Q: What does HSE06-D3(BJ) give for the band of the Si-O stretch of OH bonded to Si (mixed with the bend of OH bonded to Si; motion of the slab's own bonds; 5 modes per cell) at the reacting site before the step O-SiMe3* + SiCl4 → O-SiCl3* + SiMe3Cl (earlier: SiMe3(NMe2) binds at O-H and loses NMe2 as HNMe2) on α-cristobalite SiO2(101) slab bearing 4.9 single silanols (≡Si-OH) per square nanometer of surface (simulation cell of 1.6 nm²)?
A: The mean length of the stretching bonds is 1.625 Å.